DFT results

Q: What does PBEsol give for the band of the Si-H stretch of SiH bonded to three Si (one mode per cell) at the reacting site after the step GeH4(g) → GeH3* + H* (at an adatom and the nearest rest atom (bare Si and bare Si)) on clean Si(111)-2×2 with adatoms (1.5 nm² cell) (remark: the product may have lower forms)?
A: The harmonic wavenumber is 2089 cm-1.

Q: What does transition-state theory on r2SCAN+rVV10 give for ZrCl4 adsorbed on a full inhibitor layer of (dimethylamino)trimethylsilane (bound by SiMe3(NMe2) → SiC5H14N* + ½ H2; 2.0 per nm²), less one molecule per cell, on bare W(110) (1.48 nm² cell, gas at 10 Pa) (remark: not checked against measurements; with estimated vibrations)?
A: The log10 of the equilibrium fractional coverage by the intact molecule, ignoring reactions (250 °C) is 0.0.

Task: estimate the r2SCAN result for a Si dangling bond (backed by three Si) with added F near the interface of SiO2 on Si(001) (model 3) (0.9 Å deep in Si, measured from interface 2) (remark: one site in one model; the site was built around H, so may be tight; a lower structure may be missing; not checked against measurements).
Answer: binding energy (positive if bound) relative to a free F atom (charge 0 before and after) 5.66 eV, binding energy (positive if bound) relative to a free F atom (Fermi level at the VBM of Si) 5.66 eV, binding energy (positive if bound) relative to a free F atom (Fermi level at mid-gap of Si) 5.66 eV and binding energy (positive if bound) relative to a free F atom (Fermi level at the CBM of Si) 5.57 eV

Q: What does HSE06 on r2SCAN+rVV10 geometries give for monoclinic (P21/c) ZrO2 with Y on 6.25% of the cation sites, Ga on 6.25% of the cation sites and compensating vacancies on 3.12% of the O sites (stress-free, one quasi-random Zr28Y2Ga2O62 cell) (remark: not checked against measurements)?
A: The highest filled level relative to the polar Pca21 phase's (aligned at the anions) is -0.02 eV and the lowest empty level relative to the polar Pca21 phase's (aligned at the anions) is 0.09 eV.

Q: What does r2SCAN+rVV10 give for the 180° ferroelectric domain wall parallel to (010) in the polar orthorhombic (Pca2_1) phase of HfO<sub>2</sub> (tetragonal distortion pattern preserved, polar layers offset by half a unit cell, strain perpendicular to the polar axis of 0% along a and -3% along b) (remark: not checked against measurements)?
A: The calculated band gap (of a single domain, on the supercell's k-mesh) is 4.93 eV, the calculated band gap (with the walls, on the supercell's k-mesh) is 4.88 eV, the valence band edge relative to a single domain's is 0.07 eV and the conduction band edge relative to a single domain's is 0.02 eV.

Task: estimate the rev-vdW-DF2 result for substitutional Zr on one Si site 4.5 Å below the Si-terminated CoSi<sub>2</sub>(111) surface.
Answer: height of Zr above the clean surface's top atoms -4.35 Å, displacement of Zr from the lattice site 0.19 Å, distance from Zr to the nearest Co 2.47 Å, distance from Zr to the nearest Si 2.75 Å, Bader charge of Zr 1.37 e and largest displacement of a host atom 0.47 Å

Task: estimate the rev-vdW-DF2 result for CH<sub>3</sub>CH<sub>2</sub>CHC* → CH<sub>3</sub>CHCHC* + H* on the Al-terminated Al<sub>3</sub>Ti(110) surface (remark: this method missed its lab check).
Answer: activation barrier from the adsorbed reactant 1.23 eV

Task: estimate the r2SCAN+rVV10 result for HF adsorbed on GaN(0001), with OH on three in four of the top Ga atoms and H2O on the rest (coverage 0.95 per nm², intact) (remark: the slab has an unscreened polarization field; the surface is metastable, as it has a lower form).
Answer: deformation energy of the surface 0.38 eV, deformation energy of the adsorbate 0.54 eV, interaction energy of the deformed adsorbate and surface -1.88 eV, nonlocal dispersion term of the adsorption energy -0.09 eV, zero-point energy change on adsorption 0.04 eV and highest harmonic wavenumber of the adsorbate 1561 cm-1

Q: What does TASK give for O interstitial near the amorphous Al<sub>2</sub>O<sub>3</sub>/amorphous InGaZn<sub>4</sub>O<sub>7</sub> interface (defect bonded to 2 Al and 1 In at q = +1 and to 2 Al and 1 In at q = -2, located in amorphous Al<sub>2</sub>O<sub>3</sub> 1.4 Å from interface 2) (remark: one site in one model; the defect moves or rebonds away from this site; its depth differs with its charge; the same calculation in HSE06 missed its lab check)?
A: The effective correlation energy U (charge 0) is 0.88 eV and the effective correlation energy U (charge -1) is -0.45 eV.

Q: What does r2SCAN+rVV10 give for the ligand transfer Cl* + Zn(C2H5)2 → C2H5* + ZnCl(C2H5), which hands C2H5 to a top Cu atom (originally bonded to 4 Cl) on CuCl<sub>2</sub>(001) surface (periodic surface cell, 1.67 nm² in area) (remark: this method missed its lab check on barriers; a barrierless path may exist; a higher saddle may lie on the way; a lower magnetic state may exist; a spin crossing wasn't calculated)?
A: The transition-state energy (relative to the separated reactants) is 0.07 eV and the reverse barrier (from the adsorbed products) is 0.86 eV.

Q: What does HSE06 give for Ru on Ti's site in cubic SrTiO3 (space group Pm-3m) (remark: less sure for a partly filled d or f shell; a charge may not be stable; the host's gap is unsure)?
A: The transition level above valence band (+3/+2) is 0.40 eV, the transition level below conduction band (+3/+2) is 2.94 eV, the transition level above valence band (+2/+1) is 0.59 eV and the transition level below conduction band (+2/+1) is 2.74 eV.

Task: estimate the HSE06 result for an O vacancy near the interface of monoclinic HfO2(001) on amorphous SiO2 (1.5 Å into the monoclinic HfO2 from interface 1, at a site bonded to 3 Hf) (remark: one site in one model; one charge is only metastable; this method missed its lab check).
Answer: transition level above valence band of monoclinic HfO2 (-1/-2) 5.89 eV, transition level below conduction band of monoclinic HfO2 (-1/-2) -0.21 eV, transition level above valence band of amorphous SiO2 (-1/-2) 6.44 eV and transition level below conduction band of amorphous SiO2 (-1/-2) 1.03 eV